First-principles data

## cubic rocksalt (B1) GaN with zinc and tin substituting 4.17% and 4.17% of the cations, respectively, σ = 0, single SQS configuration, Ga44Zn2Sn2N48
PBEsol results
remark: not checked against measurements
lattice parameter a: 4.243 angstrom

## zb-AlN:Be,Zr with Be on 4.17% and Zr on 4.17% of cation sites, σ = 0, single SQS configuration, Al44Be2Zr2N48
r2SCAN+rVV10 results
remark: not checked against measurements
lattice parameter a: 4.379 angstrom

## Zn0.67Mg0.33O in the NaCl (B1) structure containing 4.17% calcium on the metal sites, σ = 0, single SQS configuration, Zn30Mg16Ca2O48
r2SCAN results
remark: not checked against measurements
lattice parameter a: 4.270 angstrom

## polar orthorhombic (Pca21) ZrO2 with La on 12.5% of the cation sites and W on 6.25% of the cation sites, σ = 0, single SQS configuration, Zr26La4W2O64
LDA results
remark: not checked against measurements
lattice parameter a: 5.277 angstrom
cell parameter b: 5.090 angstrom
unit-cell edge c: 5.107 angstrom